First-principles data

We ran r2SCAN+SOC on WC-type NTa (+1.6% [1-100] uniaxial strain) and found that its electronic density of states near the Fermi level (within about 0.2 eV) is 0.017 states/eV per atom.